With r2SCAN+U, we obtain for monoclinic Rb2PuBr2Cl4 (C2/m) an other spins edge below the valence band top of 0.37 eV and an other spins edge above the conduction band bottom of 1.10 eV. Calculations on tetragonal Sc2NiIr (P4/mmm) with r²SCAN yield a mean Bader basin volume (Sc) of 10.1 Å³, a mean Bader basin volume (Ni) of 18.9 Å³ and a mean Bader basin volume (Ir) of 25.6 Å³. With r²SCAN, we obtain for orthorhombic Ca2AgGeSi2 (Fmmm) a shear modulus of 45.4 GPa, a Young's modulus of 111 GPa, a Poisson ratio of 0.22, a density of 4.01 g/cm³, a hydrostatic bulk modulus of 59.9 GPa and a universal anisotropy index of 0.89. Calculations on Ag2TeS3 (C2/c) with r²SCAN yield a states at Fermi level with spin-orbit coupling of 0.03 per eV per atom.